{"formula": "orthorhombic WScN3", "sg": "Pmc2_1", "xc": "DFT-r2SCAN", "photon energy at which the absorption coefficient reaches 10 μm⁻¹ [eV]": 2.680, "R(589 nm) [%]": 31.75, "index of refraction n for 589 nm light": 3.581, "extinction coefficient κ (λ = 589 nm)": 0.021, "index of refraction n for 193 nm light": 2.100, "extinction coefficient κ (λ = 193 nm)": 2.075}
{"formula": "tetragonal CeSi2", "sg": "I4_1/amd", "measured": "density = 5.45 g/cm³ (X-ray density), a = 4.191, c = 13.949 Å (Cc (ThSi2 type))", "xc": "DFT-PBEsol", "calculated density [g/cm³]": 5.661, "mean distance to the closest neighbouring atom [Å]": 2.590, "cell parameter a [Å]": 4.045, "c [Å]": 14.08, "⟨d⟩ from the Ce site to its 12 NNs [Å]": 3.093}
{"formula": "hexagonal AlGaFe4N2", "sg": "P-6m2", "xc": "PET-OMat-S (machine-learned potential)", "bulk modulus [GPa]": 147}
{"formula": "monoclinic BaTeH6", "sg": "C2", "xc": "WC", "lowest optical-branch frequency at the BZ center (negative for an imaginary mode) [cm-1]": 67.91}
{"formula": "tetragonal Ag3Nb", "sg": "P4/nmm", "case": "-1.5% uniaxial strain along [001]", "xc": "r2SCAN-L", "calculated band gap [eV]": 0.00}
{"formula": "tetragonal Zn2Cd3Se5", "sg": "I-4m2", "xc": "DFT (LDA)", "enthalpy of formation [eV atom⁻¹]": -0.50}
{"formula": "ScSb3Se4Te2", "sg": "Cm", "case": "-2% uniaxial strain along [010]", "xc": "r2SCAN+D3(BJ)", "volume [Å3/atom]": 28.7}
{"formula": "tetragonal Co2YBaO5", "sg": "P4/mmm", "case": "spins alternating (001) planes", "xc": "PBEsol+SOC", "remark": "doubtful: it includes the strain energy of another functional's geometry", "energy difference ΔE relative to the calculation started from ferromagnetic (FM) order [meV per Co atom]": -42.13}